DFT results

CH3Cl (Cmc21, No. 36) was studied in r²SCAN+D3(BJ), where its volume equals 11.4 Å³ per atom.

Within r2SCAN, Mn5Hg3S8 (P3m1) (remark: not the ground state) is found to have a lowest optical phonon at the zone centre (negative if imaginary) of 16.26 cm⁻¹.

Within PBEsol, ScNi5 (F-43m, No. 216) ((111) plane strained biaxially by +1.6%, remaining dimensions unchanged) is found to have a lowest optical phonon at the zone centre (negative if imaginary) of 96.43 cm⁻¹.

BaGa2B2O7 (R32, No. 155) was studied in r2SCAN, where its mean electronic relative permittivity equals 2.563, its long-wavelength refractive index (mean over directions) equals 1.601 and its birefringence (extraordinary less ordinary index) equals -0.038.

Within r2SCAN, ZrIr2Zn (P4/mmm) is found to have a lowest optical phonon at the zone centre (negative if imaginary) of 121.4 cm⁻¹.

SrLa2SnO6 (R-3) (-4.5% uniaxial strain along [11-20]) was studied in r2SCAN (remark: without LO-TO splitting), where its top optical phonon equals 646 cm⁻¹.

Within r²SCAN0+SOC, sodium tellurate (I-42m, No. 121) is found to have a calculated band gap of 5.81 eV.

Na2PbSe2O8 (R-3m) was studied in HSE06, where its calculated band gap equals 5.00 eV.

YGa3Al2N6 (P-4m2) was studied in LAK, where its calculated smallest direct gap equals 2.460 eV.

Within r²SCAN+D3(BJ), Sc2H2ClBr3 (P3m1) is found to have a volume of 18.6 Å³ per atom.

Within LDA, In2GaN3 (P-3m1, No. 164) (+1.5% [0001] uniaxial strain) is found to have a volume of 11.3 Å³ per atom.

Within PBEsol, TaNi2Si2 (I4/mmm, No. 139) (remark: without LO-TO splitting) is found to have a top optical phonon of 562 cm⁻¹.